Simulation summary

tetragonal Ga₃Co₂Mn (P4/mmm, tetragonal); PBEsol+DMFT; largest lasting moment of a d shell in the paramagnet 2.816 μB; largest instantaneous moment of a d shell 3.155 μB
TiNiSb (P4/nmm); PBEsol+DMFT; largest lasting moment of a d shell in the paramagnet 0.220 μB; largest instantaneous moment of a d shell 1.682 μB; mass enhancement of the quasiparticles 1.281
orthorhombic IrTi (Cmcm, orthorhombic), on the lattice of VIr; PBEsol+DMFT; largest lasting moment of a d shell in the paramagnet 0.186 μB; largest instantaneous moment of a d shell 1.597 μB; mass enhancement of the quasiparticles 1.134
trigonal Nb₂FePb₃O₉ (P-3m1, trigonal), on the lattice of Ba3FeNb2O9; PBEsol+DMFT; largest lasting moment of a d shell in the paramagnet 3.812 μB; largest instantaneous moment of a d shell 3.845 μB
CrAlCl6 (R-3); PBEsol+DMFT; largest lasting moment of a d shell in the paramagnet 3.057 μB; largest instantaneous moment of a d shell 3.213 μB
tetragonal Ni₈CrV (P4/m, tetragonal); PBEsol+DMFT; largest lasting moment of a d shell in the paramagnet 1.000 μB; largest instantaneous moment of a d shell 2.348 μB; mass enhancement of the quasiparticles 1.662
tetragonal Ru₂HfB₂ (I4/mmm, tetragonal); PBEsol+DMFT; largest lasting moment of a d shell in the paramagnet 0.102 μB; largest instantaneous moment of a d shell 1.520 μB; mass enhancement of the quasiparticles 1.106
cubic Co₂Mn (Fd-3m, cubic); PBEsol+DMFT; largest lasting moment of a d shell in the paramagnet 3.715 μB; largest instantaneous moment of a d shell 3.844 μB
trigonal NbHf₃CN₃ (P3m1, trigonal); PBEsol+DMFT; largest lasting moment of a d shell in the paramagnet 0.000 μB; largest instantaneous moment of a d shell 1.578 μB; mass enhancement of the quasiparticles 1.010
CrAu2Pd (P4/mmm); PBEsol+DMFT; largest lasting moment of a d shell in the paramagnet 4.434 μB; largest instantaneous moment of a d shell 4.504 μB
orthorhombic PdTa₂Si₂ (Immm, orthorhombic); PBEsol+DMFT; largest lasting moment of a d shell in the paramagnet 0.000 μB; largest instantaneous moment of a d shell 0.785 μB; mass enhancement of the quasiparticles 1.003
rhombohedral CrY₂N (R-3m, rhombohedral), -1.5% biaxial strain in the (0001) plane; PBEsol+DMFT; largest lasting moment of a d shell in the paramagnet 4.711 μB; largest instantaneous moment of a d shell 4.748 μB